Computed values

[r²SCAN+rVV10] LaCu2In2 [C2/m]: incompressibility = 78 GPa
[r²SCAN+rVV10] YHg2Te [Cmcm]: incompressibility = 61 GPa
[r2SCAN meta-GGA] Ni6O7 [R-3]: incompressibility = 176 GPa
[r2SCAN meta-GGA] CuCdAlTe3 [Cc]: incompressibility = 49 GPa